Calculated properties

ωB97X-D3(BJ) gives gaseous NbCl5(NCMe)⁺ (doublet, cation of: (acetonitrile)pentachloroniobium) a highest Cl Hirshfeld spin population of 0.50 and a Hirshfeld ρs(MeCN) of 0.00.